A15 SbTi<sub>3</sub> by PBE => density of electronic states g(E) within roughly 0.4 eV on either side of the Fermi level 1.520 states/eV per atom
W3MoN4 [Pmn21] by rVV10 => density of electronic states g(E) within roughly 0.4 eV on either side of the Fermi level 0.508 states/eV per atom
Ca<sub>2</sub>InMg<sub>3</sub> [R-3m], substitutional Au on the Mg site (AuMg), 1 in 12 by PBEsol => density of electronic states g(E) within roughly 0.4 eV on either side of the Fermi level 0.598 states/eV per atom
Ge3Sn [P3m1], Ga substituting for Ge (next to 1 Ge and 3 Sn), 1 in 27 by SCAN => density of electronic states g(E) within roughly 0.4 eV on either side of the Fermi level 0.122 states/eV per atom
C<sub>4</sub>TaW<sub>3</sub> [Pmm2], substitutional Se on the C site (SeC) (next to 2 Ta and 4 W), 1 in 16 by PBE => density of electronic states g(E) within roughly 0.4 eV on either side of the Fermi level 0.249 states/eV per atom
SSe<sub>2</sub>TeTi<sub>2</sub> [P-3m1], substitutional P on the Se site (PSe) (site 1 of 2), 8.33% P by PBE+D3(BJ) => density of electronic states g(E) within roughly 0.4 eV on either side of the Fermi level 0.585 states/eV per atom
C15 Co<sub>2</sub>Ti, substitutional Zr on the Ti site (ZrTi), 12.5% Zr by r2SCAN => density of electronic states g(E) within roughly 0.4 eV on either side of the Fermi level 1.306 states/eV per atom
BNaPt<sub>3</sub> [P6/mmm], neutral B monovacancy (VB), 30-atom cell by r2SCAN => density of electronic states g(E) within roughly 0.4 eV on either side of the Fermi level 0.332 states/eV per atom
GePdPtSi [P2<sub>1</sub>/m], substitutional Bi on the Ge site (BiGe), 1 in 8 by r²SCAN+rVV10 => density of electronic states g(E) within roughly 0.4 eV on either side of the Fermi level 0.273 states/eV per atom
NTa [P-3m1], under -1.5% of biaxial strain in the (0001) plane by r2SCAN => density of electronic states g(E) within roughly 0.4 eV on either side of the Fermi level 0.216 states/eV per atom
C<sub>4</sub>GeSi<sub>4</sub>Sn [Cm], substitutional In on the Si site (InSi) (site 1 of 4), 1 in 12 by optB86b-vdW (remark: doubtful) => density of electronic states g(E) within roughly 0.4 eV on either side of the Fermi level 0.049 states/eV per atom
CuO, substitutional Bi on the Cu site (BiCu) in a sheet, 5.56% Bi by PBEsol+D3 => density of electronic states g(E) within roughly 0.4 eV on either side of the Fermi level 0.401 states/eV per atom
C<sub>2</sub>LaRu<sub>3</sub> [P6/mmm] by PBEsol => density of electronic states g(E) within roughly 0.4 eV on either side of the Fermi level 0.419 states/eV per atom
CNTi<sub>2</sub> [P4/mmm], substitutional Si on the C site (SiC), 1 in 8 by vdW-DF2 => density of electronic states g(E) within roughly 0.4 eV on either side of the Fermi level 0.344 states/eV per atom
Co<sub>2</sub>GeNi<sub>2</sub>Si [Pm], neutral antisite Co on the Ge sublattice (CoGe) (next to 6 Co and 4 Ni), 24-atom cell by PBE => density of electronic states g(E) within roughly 0.4 eV on either side of the Fermi level 0.852 states/eV per atom, spin polarization around the Fermi energy -37.93 %, total spin magnetic moment of the cell 8.884 μB, maximum site-projected spin moment 1.943 μB
CNTiZr [P4mm], substitutional Cl on the C site (ClC) (next to 5 Ti and 1 Zr), 1 in 8 by PBEsol => density of electronic states g(E) within roughly 0.4 eV on either side of the Fermi level 0.331 states/eV per atom
GaIn<sub>2</sub>S<sub>4</sub> [P3m1] by r²SCAN+rVV10 => density of electronic states g(E) within roughly 0.4 eV on either side of the Fermi level 0.353 states/eV per atom
Ta3Nb2C5 [C2/m], neutral Ta vacancy (site 2 of 2), 30-atom cell by PBEsol => density of electronic states g(E) within roughly 0.4 eV on either side of the Fermi level 0.280 states/eV per atom
corundum V2O3 [R-3c], neutral V vacancy, 40-atom cell by r2SCAN => density of electronic states g(E) within roughly 0.4 eV on either side of the Fermi level 0.465 states/eV per atom, spin polarization around the Fermi energy 83.07 %, total spin magnetic moment of the cell 26.98 μB, maximum site-projected spin moment 1.472 μB
MgAg2 [C2/m], neutral Mg vacancy, 36-atom cell by PBE => density of electronic states g(E) within roughly 0.4 eV on either side of the Fermi level 0.325 states/eV per atom
A15 GeNb<sub>3</sub> by PBEsol (remark: doubtful) => density of electronic states g(E) within roughly 0.4 eV on either side of the Fermi level 1.036 states/eV per atom
Mo<sub>2</sub>Si<sub>10</sub>W<sub>3</sub> [Fmmm] by r2SCAN => density of electronic states g(E) within roughly 0.4 eV on either side of the Fermi level 0.096 states/eV per atom
Hf4AgZnAl2Ga4 [P-1] by PBEsol => density of electronic states g(E) within roughly 0.4 eV on either side of the Fermi level 0.514 states/eV per atom, alloy formation enthalpy from the C2/m parent compounds Hf<sub>4</sub>AgZnAl<sub>6</sub> and Hf<sub>4</sub>AgZnGa<sub>6</sub> -7.156 meV atom⁻¹
NbO<sub>6</sub>Sr<sub>2</sub>Ti [Fm-3m], neutral Sr monovacancy (VSr), 30-atom cell by PBEsol => density of electronic states g(E) within roughly 0.4 eV on either side of the Fermi level 0.129 states/eV per atom